| formula | symmetry | system | method | remark | result |
|---|---|---|---|---|---|
| zircon-type ZrSiO4 | - | oxygen divacancy, ground-state structure at each charge state q | DD-r2SCAN | the supercell may bias an open shell's anisotropy; not checked against measurements | slope of defect formation energy vs. (001) biaxial tensile strain, charge state +1, Fermi level at VBM -17 meV/%; strain derivative of the defect formation energy for uniaxial stress along [100] (tensile strain positive), charge state +1, EF at the VBM, minimum over defect orientations -36 meV/%; formation energy change per unit tensile strain under [100] uniaxial stress, highest value over orientations, q = +1, EF at the valence band maximum 20 meV/% |
| Ru2 cluster on Ir(111) | - | most stable configuration found, no reaction with the surface | r2SCAN+rVV10 | this method missed its lab check | energy released per atom when isolated adatoms aggregate into the cluster (positive if exothermic) 0.16 eV; energy to remove one atom from the cluster as an isolated adatom 0.32 eV; excess energy per atom relative to the bulk metal 1.56 eV; binding energy per atom relative to free atoms (positive = bound) 5.11 eV |
| monoclinic HfO2 | P21/c | S on O's site, on the O site with 3 Hf neighbours at a mean 2.08 Å, net spin 0 μB at charge +6 and 1 μB at charge +5, in a metastable form at charge +5 | HISS | it has rearranged away from the named sites; the same atoms are lower as another defect; one charge is never the lowest (negative U); an unsure charge correction; the host also self-traps holes; such values missed their lab check | vertical emission energy for radiative hole capture at charge state +5 0.47 eV; vertical photoionization energy for hole emission from charge state +6 5.19 eV |
| LaRe2Si2 | Imma | r²SCAN geometry, a < b < c setting | r2SCAN with spin–orbit coupling | - | average carrier speed at the Fermi level 3.93 ×10⁵ m/s |